compound, theory, remark, log10(k_f/s⁻¹) at 200 °C, log10(k_f/s⁻¹) at 300 °C, log10(k_f/s⁻¹) at 400 °C, base-10 logarithm of the per-site reverse rate constant in s⁻¹ at 300 °C and unit coverages
step with initial state CN* and final state C* + N* on Mo (321), harmonic transition-state theory on optB88-vdW//rev-vdW-DF2, the same calculation in rev-vdW-DF2 missed its lab check on barriers, 1.4, 3.4, 4.8, 1.4
the reaction SiHN(C(CH3)(NCH3))(CH3)* → SiN(C(CH3)(NCH3))(CH3)* + H* on Ru(0001), harmonic transition-state theory on rev-vdW-DF2, this method missed its lab check on barriers, 11.3, 11.6, 11.9, 9.9